DFT results

Calculations on an O atom (neighbours Zn at 1.90 Å (which has 4 O), Zn at 2.07 Å (4 O), In at 2.24 Å (5 O), In at 2.26 Å (6 O)) in amorphous In-Zn-O with In:Zn = 1:2 (defect-free, quenched sample 4, 1 eV broadening, energy scale calibrated to ZnO's measured peak) with r2SCAN with half a core hole (remark: such values missed their lab check; a learned potential made the glass) yield an onset of the O K-edge absorption (where the cross-section reaches 0.25 Mb) of 531.42 eV, a centroid of the O K-edge absorption (over 528 to 548 eV) of 538.43 eV, a peak energy of the O K-edge absorption (1st of 3 peaks) of 533.3 eV, a peak energy of the O K-edge absorption (2nd of 3 peaks) of 537.4 eV and a peak energy of the O K-edge absorption (3rd of 3 peaks) of 545.1 eV.